Simulation summary

In6C3Te2S in Cm; r2SCAN+D3(BJ) (remark: doubtful: it includes the strain energy of another functional's geometry); enthalpy of mixing ΔH_mix from the R3m end members In2CTe and In2CS: 5.273 meV per atom